{"formula": "Zn7Ga", "sg": "I4/mmm", "xc": "r²SCAN", "Re(ε) at 633 nm": -35, "imaginary part of the dielectric constant at a wavelength of 633 nm": 6.3}
{"formula": "cubic C₆Mn₂₃", "sg": "Fm3̄m", "xc": "r²SCAN", "Re(ε) at 633 nm": 5.2, "imaginary part of the dielectric constant at a wavelength of 633 nm": 27}